* Ta7Ir [Im-3m]: vdW-DF-C09 cell volume per atom 17 Å3/atom
* V2CTe [P6_3/mmc]: r²SCAN cell volume per atom 14 Å3/atom
* PuIn3 [Pm-3m]: LDA (remark: not the ground state) net spin moment 1.4 μ_B/atom
* Ti4AuHgC2 [P-6m2]: WC (remark: doubtful: it includes the strain energy of another functional's geometry) ΔEf -0.7 eV/atom
* HfZrFe7 [Cm]: GGA-PBEsol cell volume per atom 13 Å3/atom
* TaNb6WC4 [P3m1], +0.5% biaxial strain in the (0001) plane: r²SCAN lattice strain Δd/d0 of the (0001) planes -0.292 %
* Rb3TaTe4 [I-43m], +3.6% biaxial strain in the (001) plane, other dimensions held: MS1 theoretical Eg^dir 1.647 eV
* Fe3Co3Pt2 [Fmmm]: SevenNet-l3i5 (machine-learned potential) cell volume per atom 12 Å3/atom